We ran r²SCAN on CsGeSbI$_6$ [P312] (at a pressure of 1 GPa) and found that its average volume per atom is 45.6 Å3/atom.